1. ordered ZrS0.5Se1.5, 2D sheet: LDA CBM depth below vacuum 5.50 eV
2. Br3 F1 Mg2, 2D sheet: PBE0@PBE (remark: doubtful) CBM depth below vacuum 3.10 eV
3. Bi1 P1 S3, 2D sheet: PBEsol CBM depth below vacuum 5.21 eV
4. Ge1 I4 Mg1, 2D sheet: PW91 CBM depth below vacuum 3.35 eV
5. S1 Se1 Sn1, 2D sheet, +0.8% biaxial strain in its plane: PBEsol (remark: doubtful) CBM depth below vacuum 5.43 eV
6. W2SeTe3, sheet: rev-vdW-DF2 (remark: doubtful) CBM depth below vacuum 3.52 eV
7. ordered W0.5Mo0.5SeTe, 2D sheet: PBEsol (remark: doubtful) CBM depth below vacuum 4.50 eV
8. S4 Se2 Sn3, 2D sheet, -0.75% uniaxial strain in its plane, at right angles to a shortest lattice vector: PBE+D3 CBM depth below vacuum 5.18 eV
9. PbI2, sheet, -1% biaxial strain in its plane: PBE CBM depth below vacuum 3.87 eV
10. Hf2 S2 Se4 Zr1, 2D sheet, +1% biaxial strain in its plane: PBE CBM depth below vacuum 5.05 eV
11. PtSe2 (platinum(IV) selenide), 2D sheet, +4% uniaxial strain in its plane, at right angles to a shortest lattice vector: LDA CBM depth below vacuum 4.69 eV
12. CoCl2, sheet, +0.75% uniaxial strain along a shortest lattice vector: r2SCAN CBM depth below vacuum 5.41 eV
13. Bi1 Ge1 Sc1 Se4, 2D sheet: r2SCAN (remark: doubtful) CBM depth below vacuum 5.28 eV
14. ordered W0.5Mo0.5Se1.5S0.5, 2D sheet: PBE+SOC (remark: doubtful) CBM depth below vacuum 3.96 eV
15. In3AlGa2Se6, sheet: PW91 (remark: doubtful) CBM depth below vacuum 4.13 eV
16. ordered Hf0.5Zr0.5Si0.5Ge0.5Te4, 2D sheet, +1% uniaxial strain along a shortest lattice vector: PBE CBM depth below vacuum 3.99 eV
17. Pt1 S1 Se1, 2D sheet: LDA (remark: doubtful) CBM depth below vacuum 4.77 eV
18. Se1 Te1 W1, 2D sheet: r2SCAN (remark: doubtful) CBM depth below vacuum 4.08 eV
19. Pt1 S4 Zr1, 2D sheet: PBEsol CBM depth below vacuum 4.89 eV
20. GeSe (germanium monoselenide), 2D sheet, -2% biaxial strain in its plane: PBE CBM depth below vacuum 3.41 eV
21. In2Ga2SSe3, sheet: PBE (remark: doubtful) CBM depth below vacuum 4.56 eV
22. InTe (indium(II) telluride), 2D sheet, on the lattice of InSe: r2SCAN CBM depth below vacuum 3.41 eV
23. Sb2Te3 (antimony tritelluride), 2D sheet: RPBE CBM depth below vacuum 3.92 eV
24. GaN, sheet: PBEsol CBM depth below vacuum 3.40 eV
25. ordered WSe0.5S1.5, 2D sheet: r2SCAN+rVV10 (remark: doubtful) CBM depth below vacuum 3.50 eV
26. Ge1 Sb2 Se4, 2D sheet: r2SCAN (remark: doubtful) CBM depth below vacuum 4.68 eV
27. Ge1 Sb2 Se2 Te2, 2D sheet, +0.75% uniaxial strain along a shortest lattice vector: r2SCAN+SOC (remark: doubtful) CBM depth below vacuum 5.83 eV
28. Y2Te2S, sheet: PBE CBM depth below vacuum 4.96 eV
29. CuI (cuprous iodide), 2D sheet, +3% uniaxial strain in its plane, at right angles to a shortest lattice vector: PBEsol+D3(BJ) CBM depth below vacuum 2.58 eV
30. Br1 I1 Sn1, 2D sheet: PBEsol (remark: doubtful) CBM depth below vacuum 4.14 eV
31. Bi1 Ga2 Sb1 Te6, 2D sheet: PBE (remark: doubtful) CBM depth below vacuum 4.53 eV
32. GeS (germanium(II) sulfide), 2D sheet: PBE CBM depth below vacuum 3.35 eV